According to rev-vdW-DF2//r²SCAN+rVV10, the removal of one surface atom as H2O(g) on HCl-dosed hydroxylated m-HfO2(001), 7.6 bridging OH/nm² before dosing and 3.8 HCl/nm² adsorbed (A = 1.05 nm² per surface cell) (remark: not checked against measurements; an upper bound) has a removal energy (at the easiest site found, with any ligands taken from the surface) of 1.37 eV.

At the RPBE//r²SCAN+rVV10 level, the removal of one surface atom as H2O(g) on hydroxylated (0001) surface of wurtzite ZnO, bearing 5.6 bridging OH per nm², after uptake of 7.4 HF per nm² (A = 1.08 nm² per surface cell) (remark: not checked against measurements; a rebuilt layer, which a real surface needn't reach; an upper bound; the polar slab has an unscreened field) shows a removal energy (at the easiest site found, with any ligands taken from the surface) of 0.15 eV.

According to RPBE//r²SCAN+rVV10, the removal of one surface atom as Cu(g) on Br-adsorbed Cu(100) (θ = 1.0 Br/nm², initially adsorbate-free surface) (A = 1.01 nm² per surface cell) (remark: not checked against measurements; an upper bound) has a removal energy (at the easiest site found, with any ligands taken from the surface) of 3.29 eV.

According to r²SCAN+rVV10, the removal of one surface atom as Mo(g) on initially bare Mo(110), after adsorbing 7.2 F per nm² (0.84 nm² cell) (remark: not checked against measurements; an upper bound) has a removal energy (at the easiest site found, with any ligands taken from the surface) of 6.56 eV.

At the rev-vdW-DF2//r²SCAN+rVV10 level, the removal of one surface atom as SiBr(g) on Si(111), with one H on each top Si atom, after replacing 0.9 H per nm² by Br (1.15 nm² cell) (remark: not checked against measurements; an upper bound) shows a removal energy (at the easiest site found, with any ligands taken from the surface) of 5.84 eV.

At the rev-vdW-DF2//r²SCAN+rVV10 level, the removal of one surface atom as PCl3(g) on initially bare InP(110), after adsorbing 4.1 HCl per nm² (1.47 nm² cell) (remark: not checked against measurements; an upper bound) shows a removal energy (at the easiest site found, with any ligands taken from the surface) of 4.85 eV.

At the rev-vdW-DF2//r²SCAN+rVV10 level, the removal of one surface atom as RuCl3(g) on Cl-adsorbed Ru(0001) (θ = 15.9 Cl/nm², initially adsorbate-free surface) (A = 0.76 nm² per surface cell) (remark: not checked against measurements; a rebuilt layer, which a real surface needn't reach; an upper bound) shows a removal energy (at the easiest site found, with any ligands taken from the surface) of 1.44 eV.

According to rev-vdW-DF2//r²SCAN+rVV10, the removal of one surface atom as H2O(g) on initially clean m-ZrO2(-111) with an adsorbed HBr density of 10.5 × 10¹⁴ cm⁻² (A = 1.33 nm² per surface cell) (remark: not checked against measurements; a rebuilt layer, which a real surface needn't reach; an upper bound) has a removal energy (at the easiest site found, with any ligands taken from the surface) of 0.75 eV.

At the RPBE//r²SCAN+rVV10 level, the removal of one surface atom as GeF4(g) on initially bare Si0.5Ge0.5(100), with buckled dimers (p(2×2)), after adsorbing 9.8 F per nm² (A = 1.23 nm² per surface cell) (remark: not checked against measurements; a rebuilt layer, which a real surface needn't reach; an upper bound; one random arrangement of the alloy) shows a removal energy (at the easiest site found, with any ligands taken from the surface) of 4.96 eV.

According to rev-vdW-DF2//r²SCAN+rVV10, the removal of one surface atom as NiBr2(g) on initially bare NiAl(110), after adsorbing 4.3 Br per nm² (0.92 nm² cell) (remark: not checked against measurements; an upper bound) has a removal energy (at the easiest site found, with any ligands taken from the surface) of 4.68 eV.

At the r²SCAN+rVV10 level, the removal of one surface atom as Al(g) on N-adsorbed Al(110) (θ = 8.9 N/nm², initially adsorbate-free surface) (A = 0.90 nm² per surface cell) (remark: not checked against measurements; a rebuilt layer, which a real surface needn't reach; an upper bound) shows a removal energy (at the easiest site found, with any ligands taken from the surface) of 4.08 eV.

At the RPBE//r²SCAN+rVV10 level, the removal of one surface atom as PtBr2(g) on Br-adsorbed Pt(111) (θ = 7.5 Br/nm², initially adsorbate-free surface) (A = 0.80 nm² per surface cell) (remark: not checked against measurements; a rebuilt layer, which a real surface needn't reach; an upper bound) shows a removal energy (at the easiest site found, with any ligands taken from the surface) of 1.72 eV.

According to rev-vdW-DF2//r²SCAN+rVV10, the removal of one surface atom as H2O(g) on initially bare α-quartz SiO2(0001), closed by siloxane bridges, after adsorbing 7.0 HBr per nm² (1.44 nm² cell) (remark: not checked against measurements; a rebuilt layer, which a real surface needn't reach; an upper bound) has a removal energy (at the easiest site found, with any ligands taken from the surface) of 0.59 eV.

At the r²SCAN+rVV10 level, the removal of one surface atom as SnF4(g) on fluorinated rutile SnO2(110) surface with 4.7 terminal and 4.7 bridging F atoms per nm², in which 1.6 O atoms per nm² are then each replaced by 2 F (A = 1.29 nm² per surface cell) (remark: not checked against measurements; a rebuilt layer, which a real surface needn't reach; an upper bound; sensitive to the slab's thickness) shows a removal energy (at the easiest site found, with any ligands taken from the surface) of 3.55 eV.

At the RPBE//r²SCAN+rVV10 level, the removal of one surface atom as TiO(g) on initially bare TiN(100), after adsorbing 1.4 O per nm² (0.71 nm² cell) (remark: not checked against measurements; a rebuilt layer, which a real surface needn't reach; an upper bound) shows a removal energy (at the easiest site found, with any ligands taken from the surface) of 6.21 eV.

At the RPBE//r²SCAN+rVV10 level, the removal of one surface atom as TiF4(g) on initially bare anatase TiO2(101), after adsorbing 7.8 HF per nm² (1.16 nm² cell) (remark: not checked against measurements; a rebuilt layer, which a real surface needn't reach; an upper bound) shows a removal energy (at the easiest site found, with any ligands taken from the surface) of 1.31 eV.